* KGdCuO3 in C2/m: r²SCAN+U (remark: without scattering by spins) a-axis lattice thermal conductivity κ_lat at 300 K (r2SCAN+U, phonon BTE) 6.50 W/(m·K), r2SCAN+U phonon thermal conductivity in the b direction at 300 K from the Boltzmann transport equation 8.33 W/(m·K), c-axis lattice thermal conductivity at 300 K from the Boltzmann transport equation with r2SCAN+U 2.25 W/(m·K), maximum directional κL at 300 K from the r2SCAN+U phonon Boltzmann transport equation 8.33 W/(m·K), r2SCAN+U BTE mean phonon thermal conductivity at 300 K neglecting phonon-isotope scattering 5.68 W/(m·K)
* La6IrO12 in R-3: r2SCAN shear modulus G 52 GPa, Young's modulus of elasticity 138 GPa